DFT results

Mg2Cd3SSe4 in R3m, (11-20) face, 6.3-Å-thick slab by PBEsol -> electron affinity χ 3.86 eV
scheelite-type ScVO4, (001) face, 5.3-Å-thick slab by r2SCAN+D3(BJ)-ATM -> electron affinity χ 4.84 eV